Simulation summary

PBEsol run on ZrTi2VSi8 (space group Pmm2) finished: calculated bandgap energy = 0.00 eV
PBE0+D3(BJ) run on Mg6S4SeTe (space group P3m1) finished: calculated bandgap energy = 2.77 eV